Calculated properties

PBEsol on r²SCAN+rVV10 geometries predicts that an unsupported (100) nanosheet comprising 8 cationic layers of t-HfO2 (P42/nmc) (Miller indices refer to a 3.6 × 3.6 × 5.2 Å cell, 1 O per 37 Å² cell on each surface replaced by 2 Cl each) (remark: not checked against measurements; it may have no barrier to the lower form; only metastable) has an E_surf (mean of both faces, relative to the crystal and free HCl and H2O at 0 K) of 0.51 J/m², a total energy referenced to the monoclinic (P21/c) bulk crystal and isolated HCl and H2O at T = 0 K of 282.0 meV per cation and an abs(E_vac(top face) − E_vac(bottom face)) of 0.00 eV. r²SCAN+rVV10 gives an unsupported (110) nanosheet comprising 6 cationic layers of t-ZrO2 (P42/nmc) (indexed to lattice parameters 3.6, 3.6 and 5.2 Å, peroxo groups on both faces, from 1 added O per 26 Å² cell on each) (remark: not checked against measurements; it may have no barrier to the lower form; only metastable) an E_surf (mean of both faces, relative to the crystal and free O2 at 0 K) of 1.99 J/m², an E − E_ref (ref.: bulk monoclinic P21/c with isolated O2 at 0 K) of 608.5 meV per cation, an oxygen adsorption energy E_ads per adatom in the peroxo configuration, with respect to the clean film and O2 (exothermic if negative) of -0.243 eV, a relative energy (vs. this slab's lowest-energy structure found) of 80 meV per cation, an abs(E_vac(top face) − E_vac(bottom face)) of 0.00 eV and an ionisation potential shift relative to the clean slab (measured from the bulk valence band maximum, averaged over the two faces) of 0.00 eV. r²SCAN on r²SCAN+rVV10 geometries predicts that a free-standing (111) film of 5 cation layers cut from monoclinic (P21/c) Hf0.5Zr0.5O2 (Hf and Zr in alternate planes, with 1 × (O added as a peroxide) on each face per 49 Å² cell) (remark: not checked against measurements) has an E_surf (mean of both faces, relative to the crystal and free O2 at 0 K) of 1.51 J/m², an E − E_ref (ref.: bulk monoclinic P21/c with isolated O2 at 0 K) of 463.1 meV per cation, an oxygen adsorption energy E_ads per adatom in the peroxo configuration, with respect to the clean film and O2 (exothermic if negative) of 0.319 eV and an abs(E_vac(top face) − E_vac(bottom face)) of 0.09 eV.